crystal; symmetry; method; Debye temperature from elastic constants [K]
Ca4SO3; Pm-3m; PET-OMAD-S (machine-learned potential); 586.1